According to DFT (r2SCAN), the (10-11) surface of LaGaTeO6 (P-31c) (ending in half a plane of La over O) has a filled surface states above valence top of 0.60 eV, an empty surface states below conduction bottom of 0.50 eV and a tensile surface stress averaged over directions of 0.4 N/m.

At the r²SCAN+U level, the (111) surface plane of Ba₂NiRhO₆ (Fm3̄m) (terminated by half a plane of Ni, with BaO₃ beneath) shows a filled surface states above valence top of 0.15 eV and a tensile surface stress averaged over directions of -0.7 N/m.

At the DFT (r2SCAN) level, the (110) surface plane of Y₂MoO₆ (P4₂/mnm) (O-terminated, with 2 O beneath) shows a filled surface states above valence top of 0.15 eV and a tensile surface stress averaged over directions of 0.7 N/m.

At the DFT (r2SCAN) level, the (011) surface plane of gamma-TeO₂ (Te-terminated, with 2 O beneath) shows a filled surface states above valence top of 0.12 eV and a tensile surface stress averaged over directions of 0.8 N/m.

At the DFT (r2SCAN) level, the (101̄0) surface plane of Mg₃ReH₇ (P6₃/mmc) (Mg₂H₃-terminated, with 4 H beneath) shows a filled surface states above valence top of 0.11 eV, an empty surface states below conduction bottom of 0.11 eV and a tensile surface stress averaged over directions of 0.7 N/m.

At the DFT (r2SCAN) level, the (102) surface plane of Na₂SrMg(PO₄)₂ (C2/c) (terminated by Na (out of Na₂SrMgO₂), with O, O, O, P, NaSrMgO₂ (out of Na₂SrMgO₂) and P beneath) shows a filled surface states above valence top of 0.19 eV and a tensile surface stress averaged over directions of 0.8 N/m.

At the DFT (r2SCAN) level, the (011) surface of CuAu2F8 (P21/c) (ending in F over F, Au and F) shows a filled surface states above valence top of 0.12 eV and a tensile surface stress averaged over directions of 0.2 N/m.

According to DFT (r2SCAN), the (001) surface of Ru2SeS3 (P21) (ending in SeS over 2 Ru) has a filled surface states above valence top of 0.14 eV and a tensile surface stress averaged over directions of 0.8 N/m.

At the DFT (r2SCAN) level, the (010) surface plane of KClO₃ (Pnma) (O-terminated, with KClO beneath) shows a filled surface states above valence top of 0.32 eV and a tensile surface stress averaged over directions of -0.1 N/m.

At the r²SCAN+U level, the (111) surface plane of K₂NaMnO₄ (Fddd) (O-terminated, with K and MnO beneath) shows a filled surface states above valence top of 0.60 eV and a tensile surface stress averaged over directions of 0.0 N/m.

At the r²SCAN+U level, the (102̄) surface plane of CaWF₅ (C2/c) (F-terminated, with CaWF₃ beneath) shows a filled surface states above valence top of 0.11 eV, an empty surface states below conduction bottom of 0.66 eV and a tensile surface stress averaged over directions of 0.5 N/m.

At the DFT (r2SCAN) level, the (001) surface plane of Ge(TeO₃)₂ (P2₁/c) (O-terminated, with Te beneath) shows a filled surface states above valence top of 0.74 eV and a tensile surface stress averaged over directions of 0.3 N/m.

At the DFT (r2SCAN) level, the (010) surface plane of SrTa₂O₆ (C2/m) (SrTa₂O₆-terminated, with SrTa₂O₆ beneath) shows a filled surface states above valence top of 0.48 eV and a tensile surface stress averaged over directions of 1.3 N/m.

According to DFT (r2SCAN), the (112̄0) surface plane of CsNdO₂ (P6₃/mmc) (CsNdO₂-terminated, with CsNdO₂ beneath) has a filled surface states above valence top of 0.29 eV and a tensile surface stress averaged over directions of 0.0 N/m.

According to DFT (r2SCAN), the (010) surface plane of α-Zn₃(BO₃)(PO₄) (terminated by half a plane of Zn, with BO₂ beneath) has a filled surface states above valence top of 0.59 eV and a tensile surface stress averaged over directions of -0.7 N/m.

According to r²SCAN+U, the (112̄0) surface plane of Ca₄NiO₆ (R3̄c) (terminated by 2 Ca, with 2 O beneath) has a filled surface states above valence top of 0.19 eV and a tensile surface stress averaged over directions of 0.8 N/m.